First-principles data

| formula | space group | method | modulus of elasticity in shear [GPa] | Young's modulus [GPa] |
|---|---|---|---|---|
| GdOBr | P4/nmm | r2SCAN+rVV10 | 30 | 72 |
| trigonal Ge3Te2 | P-3m1 | r2SCAN+rVV10 | 23 | 59 |
| monoclinic In3GaS4 | Pm | r²SCAN | 20 | 48 |
| tetragonal BaSr3OTe3 | P4/nmm | r²SCAN | 10 | 27 |
| orthorhombic La6TiRu2N9 | Immm | r²SCAN | 85 | 217 |
| TaOBr3 | P21/m | r²SCAN | 7 | 18 |
| hexagonal Hf5Si3B | P63/mcm | r²SCAN | 112 | 270 |
| monoclinic CaAg11Al | C2/m | r²SCAN | 25 | 70 |
| tetragonal Ti2Pt2AlSb | I-42d | PBEsol | 63 | 166 |
| tetragonal Be2SiS4 | I-4 | r²SCAN | 52 | 125 |
| LaZnAl3As4O | P3m1 | PBEsol | 42 | 108 |
| Ti4GeN2 | Cmcm | r²SCAN | 115 | 289 |